DFT results

bridgmanite (magnesium metasilicate), cobalt incorporated on the magnesium sublattice (CoMg), 1/8 substitution by HSE06 => lattice constant a 4.917 Å, lattice constant b 6.892 Å, lattice constant c 4.784 Å, mean distance from the doped site to its 8 nearest neighbours 2.237 Å, change in volume per atom 0.292 %
delafossite LaCuO2 (R-3m), Mo substituting for La, 1 in 13 by PBEsol => lattice constant a 3.774 Å, lattice constant c 16.74 Å, mean distance from the doped site to its 6 nearest neighbours 2.150 Å, change in volume per atom -2.644 %
tetragonal Mn4Al13Si4 (I-4m2, No. 119), iron incorporated on the manganese sublattice (FeMn), 1/8 substitution by r2SCAN (remark: doubtful: the cells may be in different spin or electronic states, so their differences needn't come from the stated change) => lattice constant a 7.594 Å, lattice constant c 10.74 Å, change in volume per atom 0.428 %
monoclinic MoB (molybdenum monoboride) (C2/c, No. 15), cobalt incorporated on the molybdenum sublattice (CoMo), 1/14 substitution by r2SCAN => lattice constant a 3.140 Å, lattice constant b 8.443 Å, lattice constant c 3.067 Å, mean distance from the doped site to its 7 nearest neighbours 2.262 Å, change in volume per atom -1.281 %